Computed values

zinc-blende CSn
functional: HSE06 hybrid DFT
remark: doubtful: it includes the strain energy of another functional's geometry
mixing energy relative to C and Sn in the Fd-3m structure: 772.1 meV atom⁻¹